formula & space group & theory & remark & result \\
\hline
SrPbTi2O6 & Fm-3m & SevenNet-0+D3(BJ) (machine-learned potential) & - & B$_0$ 174 GPa \\
In$_4$Sb$_2$AsP & P$\bar{4}$2m & PBE+D3(BJ) & doubtful & Hill-averaged shear modulus G$_H$ 18.07 GPa; polycrystalline Young's modulus (Hill) 48.28 GPa; ν$_H$ 0.336; hardness (Vickers, empirical estimate) 2.728 GPa; aggregate compressional wave velocity V$_P$ 3.686 km/s; polycrystalline shear wave velocity 1.832 km/s \\
RbKSn2O3 & R-3m & GGA-PBE & - & Debye temperature from elastic constants 239.9 K \\
MoW$_2$NbS$_8$ & P$\bar{6}$m2 & rVV10 & doubtful & DOS within ~0.4 eV of E$_F$ 0.196 states/eV per atom \\